DFT results

- tetragonal O3SrTi in I4/mcm, no. 140, Zn_Ti, total spin moment of 0 μB in the 0 charge state and 1 μB in the -1 charge state: DD-r2SCAN (remark: one charge is never the lowest (negative U); one vibration describes it poorly; depends on the cell's size; may include a distortion of the host itself; such values missed their lab check) effective vibrational energy ħΩ of the charge 0 state along the 0/-1 configuration coordinate 59 meV, effective vibrational energy ħΩ of the charge -1 state along the 0/-1 configuration coordinate 27 meV
- zinc-blende GaP in F-43m, no. 216, Ge_P, total spin moment of 1 μB in the 0 charge state and 0 μB in the -1 charge state: DD-r2SCAN (remark: such values missed their lab check) effective vibrational energy ħΩ of the charge 0 state along the 0/-1 configuration coordinate 18 meV, Franck–Condon relaxation energy in charge state -1 after a vertical transition from charge state 0 0.18 eV, electron–phonon coupling strength (Huang–Rhys factor) in charge state -1, from the geometry of charge state 0 6.6, effective vibrational energy ħΩ of the charge -1 state along the 0/-1 configuration coordinate 25 meV, FWHM at 0 K of the luminescence from electron capture by a centre of charge 0 0.18 eV
- alpha-quartz O2Si, Ge_Si–Al_Si complex, total spin moment of 1 μB in the 0 charge state and 0 μB in the -1 charge state: r2SCAN meta-GGA (remark: such values missed their lab check) effective vibrational energy ħΩ of the charge 0 state along the 0/-1 configuration coordinate 33 meV, Franck–Condon relaxation energy in charge state -1 after a vertical transition from charge state 0 0.66 eV, electron–phonon coupling strength (Huang–Rhys factor) in charge state -1, from the geometry of charge state 0 11, effective vibrational energy ħΩ of the charge -1 state along the 0/-1 configuration coordinate 40 meV, FWHM at 0 K of the luminescence from electron capture by a centre of charge 0 0.56 eV
- wurtzite GaN in P63mc, no. 186, Li_Ga–B_Ga complex, total magnetization (μB): 1 for q = +1, 0 for q = 0, metastable minimum for q = +1: r2SCAN meta-GGA (remark: the same atoms are lower as another defect; the spin is unsure; one charge would lose its carrier to a band; such values missed their lab check) effective vibrational energy ħΩ of the charge +1 state along the +1/0 configuration coordinate 29 meV, Franck–Condon relaxation energy in charge state 0 after a vertical transition from charge state +1 0.27 eV, electron–phonon coupling strength (Huang–Rhys factor) in charge state 0, from the geometry of charge state +1 4.7, effective vibrational energy ħΩ of the charge 0 state along the +1/0 configuration coordinate 42 meV, FWHM at 0 K of the luminescence from electron capture by a centre of charge +1 0.34 eV
- bixbyite In2O3, Se_O, total magnetization (μB): 1 for q = +3, 0 for q = +2, metastable minimum for q = +3: r2SCAN meta-GGA (remark: it has rearranged away from the named sites; one charge is never the lowest (negative U); one charge would lose its carrier to a band; such values missed their lab check) effective vibrational energy ħΩ of the charge +3 state along the +3/+2 configuration coordinate 18 meV, Franck–Condon relaxation energy in charge state +2 after a vertical transition from charge state +3 0.59 eV, electron–phonon coupling strength (Huang–Rhys factor) in charge state +2, from the geometry of charge state +3 17, effective vibrational energy ħΩ of the charge +2 state along the +3/+2 configuration coordinate 26 meV, FWHM at 0 K of the luminescence from electron capture by a centre of charge +3 0.40 eV
- zircon-type HfO4Si, N_O, total spin moment of 1 μB in the +4 charge state and 2 μB in the +3 charge state: HISS (remark: it has rearranged away from the named sites; the same atoms are lower as another defect; one charge is never the lowest (negative U); the spin is unsure; one vibration describes it poorly; such values missed their lab check) effective vibrational energy ħΩ of the charge +4 state along the +4/+3 configuration coordinate 63 meV, electron–phonon coupling strength (Huang–Rhys factor) in charge state +3, from the geometry of charge state +4 8.0, effective vibrational energy ħΩ of the charge +3 state along the +4/+3 configuration coordinate 55 meV, FWHM at 0 K of the luminescence from electron capture by a centre of charge +4 0.42 eV
- beta-Ga2O3 in C2/m, no. 12, K_Ga, Ga site in a shell of 4 O, mean radius 1.84 Å, charge states +2 and +1 with net moments of 4 μB and 3 μB respectively, the +1 state being metastable: HSE06 hybrid DFT (remark: the same atoms are lower as another defect; the spin is unsure; such values missed their lab check) effective vibrational energy ħΩ of the charge +2 state along the +2/+1 configuration coordinate 31 meV, Franck–Condon relaxation energy in charge state +1 after a vertical transition from charge state +2 1.23 eV, electron–phonon coupling strength (Huang–Rhys factor) in charge state +1, from the geometry of charge state +2 30, effective vibrational energy ħΩ of the charge +1 state along the +2/+1 configuration coordinate 35 meV, FWHM at 0 K of the luminescence from electron capture by a centre of charge +2 0.54 eV
- zinc-blende GaSb, Ga_Sb, total spin moment of 1 μB in the -1 charge state and 0 μB in the -2 charge state: HSE06 hybrid DFT (remark: depends on the cell's size; such values missed their lab check) effective vibrational energy ħΩ of the charge -1 state along the -1/-2 configuration coordinate 11 meV, Franck–Condon relaxation energy in charge state -2 after a vertical transition from charge state -1 0.08 eV, electron–phonon coupling strength (Huang–Rhys factor) in charge state -2, from the geometry of charge state -1 5.2, effective vibrational energy ħΩ of the charge -2 state along the -1/-2 configuration coordinate 15 meV, FWHM at 0 K of the luminescence from electron capture by a centre of charge -1 0.09 eV
- monoclinic HfO2, Lu_Hf–In_Hf complex, total spin moment of 0 μB in the 0 charge state and 1 μB in the -1 charge state: DD-r2SCAN (remark: one charge is never the lowest (negative U); one vibration describes it poorly; such values missed their lab check) effective vibrational energy ħΩ of the charge 0 state along the 0/-1 configuration coordinate 76 meV, electron–phonon coupling strength (Huang–Rhys factor) in charge state -1, from the geometry of charge state 0 140, effective vibrational energy ħΩ of the charge -1 state along the 0/-1 configuration coordinate 30 meV